Calculated properties

When P-3m1 Zr5Te6(11-20) on P21/m ZrS3(001) is calculated with r2SCAN+rVV10 (remark: this method failed a lab check: work of separation), the work of separation is 1.39 J/m².

We ran r2SCAN+rVV10 on Co(0001)/PtCoO2(01−12) (delafossite structure) and found that its work of separation is 2.73 J/m², its work of adhesion (at most twice the metal's surface energy) is 2.73 J/m², its contact angle is 86 degrees and its spacing is 1.78 Å.

We ran r2SCAN+rVV10 on F-43m GaSb(100) on Cmcm SnSe(010) and found that its work of separation is 0.53 J/m², its shortest distance across is 2.62 Å and its interface dipole is 0.44 eV.

We ran r2SCAN+rVV10 on P6/mmm LaGa2(10-11) on I41md TaP(101) and found that its work of separation is 2.54 J/m², its shortest distance across is 2.66 Å and its contact potential is -1.03 eV.

When LaYO3(110) (Pnma) on a CaMg2N2(0001) (P-3m1) substrate is calculated with r2SCAN+rVV10, the work of separation is 1.09 J/m², the shortest distance across is 1.94 Å and the interface dipole is -0.44 eV.

When P-31m CdAs2O6(10-10) on Fm-3m ZrO2(110) is calculated with r2SCAN+rVV10, the work of separation is 1.43 J/m², the shortest distance across is 1.69 Å and the interface dipole is 2.86 eV.

We ran r2SCAN+rVV10 on InTe(100) (Fm-3m) on a CuSbS2(001) (Pnma) substrate (remark: this method failed a lab check: work of separation) and found that its work of separation is 0.39 J/m².

When Pnma ZrPtGe(100) on R-3m NaTmS2(10-14) is calculated with r2SCAN+rVV10 (remark: this method failed a lab check: work of separation), the work of separation is 1.75 J/m².

We ran r2SCAN+rVV10 on Pt(111)/AlF3(11−20) (rhombohedral trifluoride structure) (remark: this method failed a lab check: a work of adhesion's change between two substrates) and found that its work of separation is 0.28 J/m², its work of adhesion (at most twice the metal's surface energy) is 0.28 J/m² and its contact angle is 150 degrees.

When LaPd3(110) (Pm-3m) on a La2O2Te(103) (I4/mmm) substrate is calculated with r2SCAN+rVV10 (remark: this method failed a lab check: work of separation), the work of separation is 1.63 J/m².

We ran r2SCAN+rVV10 on Au(001)/GaN(11−20) (wurtzite structure) (remark: this method failed its lab check) and found that its work of separation is 1.46 J/m², its work of adhesion (at most twice the metal's surface energy) is 1.46 J/m² and its contact angle is 87 degrees.

When SiGe(110) (F-43m) on an AlInP2(100) (P-4m2) [zincblende (110)] substrate, lattice match 3 is calculated with r2SCAN+rVV10, the work of separation is 1.78 J/m², the shortest distance across is 2.29 Å and the interface dipole is 0.23 eV.

When Fe(110)/La-terminated La2SiO5(010) (X1 oxyorthosilicate structure) is calculated with r2SCAN+rVV10 (remark: this method failed a lab check: a work of adhesion's change between two substrates), the work of separation is 1.28 J/m², the work of adhesion (at most twice the metal's surface energy) is 1.28 J/m² and the contact angle is 123 degrees.

When AuSn(10-11) (P63/mmc) on a Ho(0001) (P63/mmc) substrate is calculated with r2SCAN+rVV10, the work of separation is 3.02 J/m², the shortest distance across is 2.81 Å and the contact potential is 1.26 eV.

We ran r2SCAN+rVV10 on YSi(001) (Cmcm) on a Pd5B2(100) (C2/c) substrate and found that its work of separation is 3.20 J/m², its shortest distance across is 2.30 Å and its contact potential is -1.25 eV.

We ran r2SCAN+rVV10 on Zr3Si(100) (P42/n) on a MoN(10-10) (P63mc) substrate and found that its work of separation is 3.96 J/m², its shortest distance across is 2.12 Å and its contact potential is -0.91 eV.

When GeAsSe(001) (Pnna) on a Si2CN4(100) (Aea2) substrate is calculated with r2SCAN+rVV10, the work of separation is 0.27 J/m², the shortest distance across is 1.86 Å and the interface dipole is -0.35 eV.

When Ti2Se(100) (Pnnm) on a NbN(10-10) (P-6m2) substrate is calculated with r2SCAN+rVV10, the work of separation is 3.04 J/m², the shortest distance across is 1.86 Å and the contact potential is -1.71 eV.

We ran r2SCAN+rVV10 on ScAl3N4(010) (Cm) [wurtzite (11-20)] on a Ba3V2O8(0001) (R-3m) substrate and found that its work of separation is 0.90 J/m², its shortest distance across is 1.88 Å and its interface dipole is 2.25 eV.

We ran r2SCAN+rVV10 on YPt3(111) (Pm-3m) on an In(101) (I4/mmm) substrate and found that its work of separation is 2.60 J/m², its shortest distance across is 2.72 Å and its contact potential is 0.42 eV.

When Ta3AlC2(0001) (P63/mmc) on a MoC(10-11) (P-6m2) substrate is calculated with r2SCAN+rVV10, the work of separation is 5.19 J/m², the shortest distance across is 2.30 Å and the contact potential is 1.07 eV.

When YF3(101) (Pnma) on a GdNbO4(010) (C2/c) substrate is calculated with r2SCAN+rVV10, the work of separation is 0.93 J/m², the shortest distance across is 2.22 Å and the interface dipole is -0.09 eV.

We ran r2SCAN+rVV10 on InAs(110) (F-43m) on a CuI(110) (F-43m) substrate and found that its work of separation is 0.88 J/m², its shortest distance across is 2.31 Å and its interface dipole is 0.01 eV.

When Mg2NF(001) (I41/amd) on a SnTe(100) (Fm-3m) substrate is calculated with r2SCAN+rVV10, the work of separation is 0.56 J/m², the shortest distance across is 2.19 Å and the interface dipole is -1.20 eV.

We ran r2SCAN+rVV10 on WSi2(001) (I4/mmm) on a NbAu2(10-10) (P6/mmm) substrate and found that its work of separation is 4.59 J/m², its shortest distance across is 2.37 Å and its contact potential is 0.47 eV.

When Pb(001)/Ti5Si3(10−10) (Mn5Si3 structure) is calculated with r2SCAN+rVV10, the work of separation is 1.53 J/m², the work of adhesion (at most twice the metal's surface energy) is 0.93 J/m², the contact angle is 0 degrees and the spacing is 2.14 Å.

We ran r2SCAN+rVV10 on AgInSe2(110) (I-42d) on a CuI(110) (F-43m) substrate and found that its work of separation is 0.67 J/m², its shortest distance across is 2.34 Å and its interface dipole is 0.21 eV.

When TeO2(110) (P41212) on a GaP(111)B (F-43m) substrate is calculated with r2SCAN+rVV10, the work of separation is 1.21 J/m², the shortest distance across is 1.83 Å and the interface dipole is -0.74 eV.

We ran r2SCAN+rVV10 on WO3(001) (P4/nmm) on a TiP2S6(100) (Fdd2) substrate and found that its work of separation is 0.23 J/m², its shortest distance across is 1.61 Å and its interface dipole is 0.53 eV.

When BaPd(010) (Cmcm) on a ZrO2(001) (P42/nmc) substrate is calculated with r2SCAN+rVV10 (remark: this method failed a lab check: work of separation), the work of separation is 0.73 J/m².

We ran r2SCAN+rVV10 on Pt(111)/PtSi(111) (MnP structure) (remark: this method failed its lab check) and found that its work of separation is 3.56 J/m², its work of adhesion (at most twice the metal's surface energy) is 3.56 J/m² and its contact angle is 46 degrees.

When LuVO4(100) (I41/amd) on a Te(10-10) (P3121) substrate is calculated with r2SCAN+rVV10, the work of separation is 0.35 J/m², the shortest distance across is 3.13 Å and the interface dipole is 0.67 eV.